Calculated properties

[r2SCAN+rVV10] I4/mcm Mo2B(001) on I-42d SiO2(001): shortest nearest-neighbour distance across the interface = 2.06 Å, potential step due to the interface dipole = -1.80 eV
[r2SCAN+rVV10] Fdd2 TiP₂S₆(110) with a P4/nmm indium bismuthide (001) overlayer: shortest nearest-neighbour distance across the interface = 3.20 Å, potential step due to the interface dipole = -0.96 eV